First-principles data

At the SCAN0 level, Li2TlAsSe3S [Cm] shows an energy of mixing from Li2TlAsS4 and Li2TlAsSe4 in the I-42m structure of 1.833 meV/atom. According to SCAN0, Li2TlAsSe2S2 [Fmm2] has an energy of mixing from Li2TlAsS4 and Li2TlAsSe4 in the I-42m structure of 3.610 meV/atom.